In1 N1 Ti4 [P2_1/m], Pb substituting for In (PbIn), 1 in 4; r2SCAN+rVV10+SOC; density of states within about 0.4 eV of the Fermi level 0.838 states/eV per atom
Mo1 Te4 V1 [P-3m1], In substituting for vanadium (In_V), 1 in 6; PBEsol+DMFT; largest lasting moment of a d shell in the paramagnet 2.144 μB; largest instantaneous moment of a d shell 2.743 μB